Calculated properties

[r2SCAN+rVV10] La3Si2I2 (Immm): ratio of the highest to the middle plasma frequency = 1.7
[phonons alone in PBEsol, at 300 K] YbBi2 (Cmcm): mean free path of electrons at 300 K = 8.5 nm
[r²SCAN] half-Heusler TiRhSb (F-43m): mean electron effective mass = 0.72 electron masses
[r²SCAN] SnGeSe2 (R3m): density = 5.59 g/cm³, cohesive energy = 3.32 eV/atom
[PBEsol] Y3ZnCl3 (Pm-3m): phonon-limited resistivity at 300 K along the best direction = 34.00 μΩ cm, ratio of the highest to the lowest resistivity by direction = 1.00, phonon-limited resistivity at 77 K by Ziman's formula = 5.33 μΩ cm, rise of the phonon-limited resistivity with temperature at 300 K = 0.36 % per K, Drude lifetime of the electrons at 300 K = 50.9 fs, plasma energy in PBEsol = 1.68 eV
[r²SCAN] Li8AlN (P3m1), wavelength: 800, thickness: 10: yellowness b* = 5, chroma C* = 6, share of sunlight that a flat surface absorbs = 7 %, transmittance of daylight through a film 10 nm thick = 82 %, width of the hyperbolic range of photon energy = 0.00 eV, contrast of the reflectance between polarisations at 800 nm = 1 points
[isotropic Eliashberg theory in r2SCAN] Mg2AlB6 (P6/mmm): superconducting temperature by isotropic Eliashberg theory in r2SCAN = 2.0 K
[an independent-particle absorption spectrum (r2SCAN, shifted to HSE06's gap)] LiBeAs (P4/nmm), gap: HSE06, wavelength: 589, thickness: 500: calculated height of the onset of absorption above the band gap = 1.20 eV, refractive index at 589 nm = 3.16, birefringence at 589 nm = 0.163